Computed values

## La<sub>5</sub>Ga (Cmmm)
TM results
density of states within about 0.2 eV of the Fermi energy: 1.290 states/eV per atom

## CoB (P6<sub>3</sub>/mmc), at the lattice parameters of IrB
r²SCAN+rVV10 results
density of states within about 0.2 eV of the Fermi energy: 0.305 states/eV per atom
avg. Fermi velocity v<sub>F</sub>: 3.388 10⁵ m/s
largest atomic spin magnetic moment: 0.000 μB

## Ti3Cu2 (I4/mmm)
LAK results
density of states within about 0.2 eV of the Fermi energy: 1.013 states/eV per atom

## Zr3Ga (Pm-3n), on the lattice of Ti3Ga
r2SCAN meta-GGA results
density of states within about 0.2 eV of the Fermi energy: 0.934 states/eV per atom

## WSi<sub>3</sub>C<sub>4</sub> (Amm2)
HSE06 hybrid DFT results
density of states within about 0.2 eV of the Fermi energy: 0.132 states/eV per atom

## SrYIn<sub>4</sub> (I-4m2)
r²SCAN+SOC results
density of states within about 0.2 eV of the Fermi energy: 0.556 states/eV per atom

## MnFe5 (F-43m), at 5 GPa
HISS results
remark: doubtful: the run may have ended in a false, metastable or unconverged electronic or spin state
density of states within about 0.2 eV of the Fermi energy: 0.687 states/eV per atom
spin polarization near the Fermi level: -71.88 %

## Cu<sub>3</sub>In (I4/mmm)
r2SCAN meta-GGA results
density of states within about 0.2 eV of the Fermi energy: 0.267 states/eV per atom
avg. Fermi velocity v<sub>F</sub>: 12.71 10⁵ m/s
direction-averaged ω<sub>p</sub>: 9.176 eV
unscreened plasma energy in the basal plane: 9.174 eV
c-axis Drude plasma frequency: 9.181 eV
direction-averaged resistivity scaling figure of merit (ρ<sub>0λ</sub>): 7.559 10⁻¹⁶ Ω m²

## Sc<sub>3</sub>FeRh<sub>2</sub> (P4/mmm)
GGA-PBEsol results
density of states within about 0.2 eV of the Fermi energy: 0.744 states/eV per atom
spin polarization near the Fermi level: -29.99 %
shear modulus (VRH average): 59.42 GPa
modulus of elasticity (Hill average): 156.4 GPa
C<sub>11</sub>: 235.4 GPa
C<sub>12</sub>: 100.1 GPa

## CaLaIr (I4mm), at the lattice parameters of CaLaNi
GGA-PBEsol results
remark: doubtful
density of states within about 0.2 eV of the Fermi energy: 0.650 states/eV per atom
avg. Fermi velocity v<sub>F</sub>: 2.200 10⁵ m/s

## La<sub>6</sub>Tl<sub>3</sub>In (Pmm2)
HISS results
remark: doubtful: it relaxed to a cell whose proportions differ from the given one's by over 8%
density of states within about 0.2 eV of the Fermi energy: 0.673 states/eV per atom

## Sn<sub>3</sub>Pb<sub>3</sub>Si<sub>2</sub> (P3m1), (0001) biaxial strain, ε<sub>∥</sub> = +1%, ε<sub>⊥</sub> = 0
MS1 results
density of states within about 0.2 eV of the Fermi energy: 0.189 states/eV per atom
E(ε) − E(0): 1.612 meV atom⁻¹
average in-plane normal stress (+ tensile, − compressive): 0.866 GPa